r2SCANh gives PbZr2SnO6 in R3m a net magnetic moment of 0.00 μB per atom.
r²SCAN gives Mg3Ru in P4/mmm a net magnetic moment of 0.00 μB per atom.
r²SCAN gives FeCo2Ga5 in P42/m a net magnetic moment of 0.50 μB per atom.
r2SCAN+rVV10 predicts that CaIrReO6 in P2_1 has a net magnetic moment of 0.00 μB per atom.
r2SCAN+rVV10 predicts that Rb3AsSe4 in I-43m has a net magnetic moment of 0.00 μB per atom.
HSE06 gives Hf4Nb2O13 in Ima2 a net magnetic moment of 0.00 μB per atom.
r²SCAN gives bismuth tellurium iodide (BiTeI) in P3m1 a net magnetic moment of 0.00 μB per atom.
r2SCAN+rVV10 gives antimony oxysulfide (Sb2OS2) in C2 a net magnetic moment of 0.00 μB per atom.
PBE predicts that LiNiAs in P6_3/mmc has a net magnetic moment of 0.00 μB per atom.
r²SCAN predicts that Mg2Ni6B in Fm-3m has a net magnetic moment of 0.06 μB per atom.
PBE predicts that ordered NiGa0.75Al0.25 in R3 has a net magnetic moment of 0.00 μB per atom.
PBE predicts that Cs2LaReO6 in Fm-3m has a net magnetic moment of 0.00 μB per atom.
r2SCAN+rVV10 gives LuBiCl6 in P-6 a net magnetic moment of 0.00 μB per atom.
r2SCAN+rVV10 gives KErTe2 in R-3m (remark: 4f moments left out) a net magnetic moment of 0.00 μB per atom.
r2SCAN+rVV10 gives Li2Fe5S8 in P2 a net magnetic moment of 0.27 μB per atom.
r²SCAN predicts that Eu4B2O9 in P-1 (remark: the magnetic order is undecided) has a net magnetic moment of 1.60 μB per atom.
rev-vdW-DF2 predicts that CaTaS3 in Cmcm has a net magnetic moment of 0.00 μB per atom.
HSE06 predicts that LiMgAlF6 in P4_2nm has a net magnetic moment of 0.00 μB per atom.
r²SCAN gives cubic scandium sesquioxide a net magnetic moment of 0.00 μB per atom.
PBE gives BaHgSn in P6_3/mmc a net magnetic moment of 0.00 μB per atom.
r2SCAN+rVV10 gives cadmium diarsenide (CdAs2) in I4_122 a net magnetic moment of 0.00 μB per atom.
r2SCAN+rVV10 gives AgBrCl in C2/m a net magnetic moment of 0.00 μB per atom.
r2SCAN+rVV10 gives FeIn3O5(OH)2 in R3m a net magnetic moment of 0.00 μB per atom.
r2SCAN+U predicts that MnFeP2O7 in Pc has a net magnetic moment of 0.00 μB per atom.